Formula	Space group	Method	Lowest photon energy hν with α ≥ 10 μm⁻¹ [eV]	R(589 nm) [%]	Refractive index at a wavelength of 589 nm	Extinction coefficient at 589 nm	Refractive index at a wavelength of 193 nm	Extinction coefficient at 193 nm
Cu₂GeSSe₂	Cmc2₁, No. 36	HSE06	1.667	31.06	3.090	1.096	2.163	1.363